| Formula | Symmetry | System | Theory | Surface formation energy [J/m2] |
|---|---|---|---|---|
| (110) cubic Mg2Zn11 surface | Pm-3 | - | r2SCAN | 1.00 |
| (110) monoclinic Pt3Si surface | - | - | r2SCAN | 1.50 |
| (110) tetragonal Zr2Pd surface | I4/mcm | - | r2SCAN+rVV10 | 2.11 |
| (001) tetragonal Ga16MoTe7Se32 surface | I4/m | - | r2SCAN | 0.59 |
| (103) tetragonal BaPtAuSn2 surface | P4/nmm | - | r2SCAN | 0.76 |
| (001) orthorhombic NaCaTa2O6 surface | Cmmm | - | r2SCAN | 1.34 |
| LiCaGaF6 | P-31c | (10-10) surface | r2SCAN | 0.60 |
| (10-10) hexagonal HfWSi surface | P-62m | - | r2SCAN | 2.57 |
| RuRh16Pt7 | Cm | (111) surface | r2SCAN | 2.51 |
| Zr5Se8 | Cm | (100) surface | r2SCAN+D4 | 0.13 |
| (130) orthorhombic ZrTa3N6 surface | Pmc21 | - | r2SCAN | 1.69 |
| (001) orthorhombic RbSm2CuSe4 surface | Cmcm | - | r2SCAN | 0.43 |
| (111) tetragonal ThNi2Sn2 surface | P4/nmm | spin-paired calculation | r2SCAN | 1.34 |
| (2-1-12) trigonal CaPdTeO6 surface | P-31c | - | r2SCAN | 1.35 |
| (100) monoclinic Fe2Co13 surface | C2/m | - | r2SCAN | 2.79 |
| (110) tetragonal CaGaN surface | P4/nmm | - | r2SCAN+rVV10 | 0.79 |
| (01-15) rhombohedral Ra4CaHf5O15 surface | R-3m | - | r2SCAN | 1.11 |
| Gd8BiAl7O24 | P-1 | (201) surface | r2SCAN | 1.14 |
| Nd2Fe4Co13 | R3m | (10-11) surface | r2SCAN | 1.80 |
| (221) cubic Li2PdSb surface | F-43m | - | r2SCAN+rVV10 | 0.88 |
| (102) tetragonal Sr5Si3 surface | I4/mcm | - | r2SCAN | 0.68 |
| Ag3SbO4 | P-43n | (100) surface | r2SCAN | 0.42 |
| (101) monoclinic Sc5SiSe5 surface | C2/m | - | r2SCAN | 0.62 |
| (010) orthorhombic Er3GaS6 surface | Pnnm | - | r2SCAN | 0.71 |